{"formula": "HgCd2S2Se", "sg": "P3m1, No. 156", "xc": "MS2", "remark": "doubtful: it includes the strain energy of another functional's geometry", "energy of formation [eV/atom]": -0.5}
{"formula": "BaFe2HfO6", "sg": "R32", "xc": "WC", "remark": "not the ground state; doubtful: it includes the strain energy of another functional's geometry", "energy of formation [eV/atom]": -2.3}
{"formula": "Nb2SeTe3", "sg": "P3m1, No. 156", "xc": "rev-vdW-DF2", "energy of formation [eV/atom]": -0.5}
{"formula": "Sc3NTe3", "sg": "P-62m, No. 189", "xc": "r2SCAN meta-GGA", "remark": "doubtful: it includes the strain energy of another functional's geometry", "energy of formation [eV/atom]": -1.4}
{"formula": "Ge3Si", "sg": "P-6m2, No. 187", "xc": "DFT-LDA", "remark": "doubtful: it includes the strain energy of another functional's geometry", "energy of formation [eV/atom]": 0.0}
{"formula": "HfZrV2Si4", "sg": "Pmmm", "xc": "DFT (PBE)", "remark": "doubtful: it includes the strain energy of another functional's geometry", "energy of formation [eV/atom]": -0.3}
{"formula": "TbCoGa3", "sg": "Pm-3m", "xc": "DFT (PBE)", "energy of formation [eV/atom]": -0.5}
{"formula": "SnO2", "sg": "P3221", "lab value": "SnO2 (rutile, P42/mnm): formation enthalpy = -138.8 kcal/mol", "xc": "MACE-MPA-0 (machine-learned potential)", "energy of formation [eV/atom]": -1.5}
{"formula": "Rb3CsCl2Br2", "sg": "I4/mmm, No. 139", "xc": "rSCAN", "remark": "doubtful: it includes the strain energy of another functional's geometry", "energy of formation [eV/atom]": -2.1}
{"formula": "GeSiC2", "sg": "P-6m2, No. 187", "xc": "rev-vdW-DF2", "energy of formation [eV/atom]": 0.6}
{"formula": "Sc6SSe4Te4", "case": "two-dimensional crystal", "xc": "LAK", "remark": "doubtful: it includes the strain energy of another functional's geometry", "energy of formation [eV/atom]": -1.5}
{"formula": "AlGaIn2N4", "sg": "Cm, No. 8", "xc": "DFT (PBEsol)", "remark": "doubtful: it includes the strain energy of another functional's geometry", "energy of formation [eV/atom]": -0.5}
{"formula": "Fe5Ni2", "sg": "C2/m", "xc": "DFT (PBEsol)", "energy of formation [eV/atom]": 0.1}
{"formula": "Al5GaSb6", "sg": "P31m", "xc": "DFT (PBEsol)", "remark": "doubtful: it includes the strain energy of another functional's geometry", "energy of formation [eV/atom]": -0.1}
{"formula": "SnSi5", "sg": "Imm2, No. 44", "xc": "DFT (PBE)", "energy of formation [eV/atom]": 0.1}
{"formula": "VWMo2S8", "sg": "P-6m2", "xc": "DFT-LDA", "remark": "doubtful: it includes the strain energy of another functional's geometry", "energy of formation [eV/atom]": -1.1}
{"formula": "RuSrO3", "sg": "Cmcm, No. 63", "xc": "DFT (PBEsol)", "remark": "doubtful: it includes the strain energy of another functional's geometry", "energy of formation [eV/atom]": -1.8}
{"formula": "Ag4As4Se7S", "sg": "R3m, No. 160", "xc": "DFT (PBEsol)", "energy of formation [eV/atom]": -0.1}
{"formula": "MoSeTe", "sg": "P-6m2, No. 187", "xc": "DFT-LDA", "energy of formation [eV/atom]": -0.5}
{"formula": "Mo3Ta", "sg": "P4/mmm, No. 123", "xc": "PET-MAD-S 1.6 (machine-learned potential)", "energy of formation [eV/atom]": -0.1}
{"formula": "Ga5P2As2Sb", "sg": "R3m, No. 160", "xc": "SevenNet-0 (machine-learned potential)", "energy of formation [eV/atom]": -0.3}
{"formula": "Hg6SeS2Te3", "sg": "P31m", "xc": "DFT-LDA", "energy of formation [eV/atom]": -0.2}
{"formula": "HfSiO4", "sg": "P2, No. 3", "lab value": "HfSiO4 (hafnon (zircon structure), I41/amd): formation enthalpy = -2050.6 kJ/mol (298 K, drop solution calorimetry)", "xc": "r2SCAN meta-GGA", "remark": "doubtful: it includes the strain energy of another functional's geometry", "energy of formation [eV/atom]": -3.3}
{"formula": "GaAlNP", "sg": "Pmm2", "xc": "DFT (PBE)", "energy of formation [eV/atom]": -0.5}
{"formula": "AlTiHf3Si3", "sg": "Pm, No. 6", "xc": "PET-OMAD-S (machine-learned potential)", "energy of formation [eV/atom]": -0.8}
{"formula": "AlGa2ScN4", "sg": "P-42m, No. 111", "xc": "DFT (PBE)", "energy of formation [eV/atom]": -0.9}
{"formula": "SnSi3C2Ge2", "sg": "P3m1, No. 156", "xc": "DFT (PBE)", "energy of formation [eV/atom]": 0.4}
{"formula": "Ag3W", "sg": "I4/mmm, No. 139", "xc": "DFT (PBE)", "energy of formation [eV/atom]": 0.8}
{"formula": "AlGaNa2O4", "sg": "P-3m1, No. 164", "xc": "DFT-LDA", "energy of formation [eV/atom]": -2.1}
{"formula": "Ru4GeP", "sg": "P4mm, No. 99", "xc": "rev-vdW-DF2", "remark": "doubtful: it includes the strain energy of another functional's geometry", "energy of formation [eV/atom]": -0.1}
{"formula": "Ti4MoZr3Si8", "sg": "Pmm2, No. 25", "xc": "DFT (PBEsol)", "remark": "doubtful: it includes the strain energy of another functional's geometry", "energy of formation [eV/atom]": -0.5}
{"formula": "Ni4Cr", "sg": "I4/m, No. 87", "xc": "DFT (PBEsol)", "energy of formation [eV/atom]": 0.0}